[r2SCAN] AgTaP₂O₆(P₂O₇) in #19: largest shear thickness coupling k2 = 0.8 %, largest clamped film e31f = 0.15 C/m², largest harvesting figure = 0.31 GPa
[r²SCAN+rVV10 and r²SCAN] KPrSiSe4 in P21: largest shear thickness coupling k2 = 2.3 %, largest clamped film e31f = 0.22 C/m², largest harvesting figure = 0.59 GPa
[r2SCAN] CsTi3O(PO4)(P2O7)2 in Cm: largest shear thickness coupling k2 = 1.5 %, largest clamped film e31f = 0.39 C/m², largest harvesting figure = 1.3 GPa
[r2SCAN] SrHfSi₂O₇ in #5: largest shear thickness coupling k2 = 5.0 %, largest clamped film e31f = 1.07 C/m², largest harvesting figure = 9.2 GPa